First-principles data

Compound & Symmetry & System & Functional & Remark & Result \\
\hline
NiCoPt₂Lu₄Sb₄ & R3m & - & PW91 & - & D(E) averaged from about 0.4 eV below to about 0.4 eV above EF 0.343 states/eV per atom \\
SnZrS₂Se₂ & - & 2D form & DFT-PBE & - & D(E) averaged from about 0.4 eV below to about 0.4 eV above EF 0.145 states/eV per atom \\
ε-dititanium nitride & - & neutral native N interstitial (Nᵢ), cell size N_atoms = 24 & DFT-PBEsol & - & D(E) averaged from about 0.4 eV below to about 0.4 eV above EF 0.478 states/eV per atom \\
Si₈C₇Ge & Pm & P incorporated on the Si sublattice (PSi) (site 8 of 8), with 12.5% phosphorus & DFT-PBE & doubtful & D(E) averaged from about 0.4 eV below to about 0.4 eV above EF 0.168 states/eV per atom \\
iridium cobalt nickel silicide (IrCo₂NiSi₄) & Pm & Fe incorporated on the Co sublattice (FeCo) (site 1 of 2), 1/8 substitution & DFT-PBEsol & - & D(E) averaged from about 0.4 eV below to about 0.4 eV above EF 0.416 states/eV per atom \\
face-centered cubic ruthenium & - & - & DFT-r2SCAN & - & D(E) averaged from about 0.4 eV below to about 0.4 eV above EF 0.991 states/eV per atom \\
intermetallic Sc₂GaBi₃ & P-6m2 & - & DFT-PBE & - & D(E) averaged from about 0.4 eV below to about 0.4 eV above EF 0.604 states/eV per atom \\
TiVW2O10 & Pmm2 & - & DFT-PBEsol & doubtful & D(E) averaged from about 0.4 eV below to about 0.4 eV above EF 0.225 states/eV per atom; spin polarization ratio near the Fermi energy 48.46 % \\
NiSi (nickel monosilicide) & Pmmn & Ge incorporated on the Si sublattice (GeSi), 1/16 substitution & DFT (LDA) & - & D(E) averaged from about 0.4 eV below to about 0.4 eV above EF 0.295 states/eV per atom \\
Ga₆N₅As & P3m1 & neutral missing Ga atom (VGa) (site 6 of 6), cell size N_atoms = 36 & vdW-DF-C09 & - & D(E) averaged from about 0.4 eV below to about 0.4 eV above EF 0.070 states/eV per atom \\
β′-AgZn & Pm-3m & - & DFT-PBEsol & - & D(E) averaged from about 0.4 eV below to about 0.4 eV above EF 0.232 states/eV per atom \\
titanium molybdenum nitride (TiMoN₂) & P3m1 & neutral missing N atom (VN) (site 2 of 4), cell size N_atoms = 32 & DFT-PBEsol & - & D(E) averaged from about 0.4 eV below to about 0.4 eV above EF 0.566 states/eV per atom \\
intermetallic Cu₂Al₃ & P-3m1 & neutral interstitial H (Hᵢ), cell size N_atoms = 30 & DFT-r2SCAN & - & D(E) averaged from about 0.4 eV below to about 0.4 eV above EF 0.239 states/eV per atom \\
In2CO & R3m & N substituting for O, 1 in 7 & DFT-PBE & - & D(E) averaged from about 0.4 eV below to about 0.4 eV above EF 0.179 states/eV per atom \\
Co2AsSb & Cm & - & DFT-PBEsol & - & D(E) averaged from about 0.4 eV below to about 0.4 eV above EF 0.644 states/eV per atom \\
CuS2 & Pa-3 & Cl substituting for S, 1 in 16 & DFT-PBE & - & D(E) averaged from about 0.4 eV below to about 0.4 eV above EF 0.478 states/eV per atom \\
intermetallic WMoCuAl₅ & P4/mmm & Zn incorporated on the Al sublattice (ZnAl) (next to 8 Al and 4 W), 1/20 substitution & DFT-PBEsol & - & D(E) averaged from about 0.4 eV below to about 0.4 eV above EF 0.174 states/eV per atom \\
intermetallic Cu₃Sn & P6₃/mmc & neutral interstitial H (Hᵢ), cell size N_atoms = 24 & DFT-PBEsol & - & D(E) averaged from about 0.4 eV below to about 0.4 eV above EF 0.261 states/eV per atom \\
AlB₂As₂P & P3m1 & neutral missing Al atom (VAl) (site 2 of 2), cell size N_atoms = 48 & DFT-PBE & - & D(E) averaged from about 0.4 eV below to about 0.4 eV above EF 0.098 states/eV per atom \\
HfC (hafnium carbide) & I4/mmm & neutral missing C atom (VC), biaxially strained by +1% in the (001) plane, cell of 32 atoms & optB86b-vdW & - & D(E) averaged from about 0.4 eV below to about 0.4 eV above EF 0.189 states/eV per atom \\
face-centered cubic gold & - & neutral lattice vacancy (VAu), cell size N_atoms = 27 & revPBE+D3(BJ) & - & D(E) averaged from about 0.4 eV below to about 0.4 eV above EF 0.242 states/eV per atom \\
Pb₃C₂Ge & P3m1 & - & r2SCAN+rVV10 & - & D(E) averaged from about 0.4 eV below to about 0.4 eV above EF 0.217 states/eV per atom \\
CSi₃ & P-4m2 & - & DFT (LDA) & - & D(E) averaged from about 0.4 eV below to about 0.4 eV above EF 0.145 states/eV per atom \\
NbMo3N4 & P-6m2 & - & DFT-PBEsol & - & D(E) averaged from about 0.4 eV below to about 0.4 eV above EF 0.352 states/eV per atom \\
lead germanide (PbGe) & F-43m & - & DFT (LDA) & - & D(E) averaged from about 0.4 eV below to about 0.4 eV above EF 0.107 states/eV per atom \\
Fe2AsCl & P4mm & - & rev-vdW-DF2 & - & D(E) averaged from about 0.4 eV below to about 0.4 eV above EF 0.551 states/eV per atom; spin polarization ratio near the Fermi energy 5.51 %; maximum local spin moment 2.291 μB \\
Al (aluminum) & Fm-3m & neutral interstitial C (Cᵢ), cell size N_atoms = 27 & DFT-PBEsol & - & D(E) averaged from about 0.4 eV below to about 0.4 eV above EF 0.400 states/eV per atom \\
niobium molybdenum selenide (NbMo₃Se₈) & Pmm2 & - & PBE+D3(BJ) & doubtful & D(E) averaged from about 0.4 eV below to about 0.4 eV above EF 0.279 states/eV per atom \\
intermetallic NbW₄ & I4/mmm & - & rev-vdW-DF2 & - & D(E) averaged from about 0.4 eV below to about 0.4 eV above EF 0.422 states/eV per atom \\
MoTaSSe₃ & P3m1 & neutral missing Ta atom (VTa), cell size N_atoms = 24 & DFT-PBEsol & - & D(E) averaged from about 0.4 eV below to about 0.4 eV above EF 0.236 states/eV per atom \\
C14 Os₂Sc & - & Zr incorporated on the Sc sublattice (ZrSc), with 25% zirconium & DFT-PBEsol & - & D(E) averaged from about 0.4 eV below to about 0.4 eV above EF 0.917 states/eV per atom \\
PdSe (palladium(II) selenide) & P6₃/mmc & - & DFT-PBE & - & D(E) averaged from about 0.4 eV below to about 0.4 eV above EF 0.534 states/eV per atom \\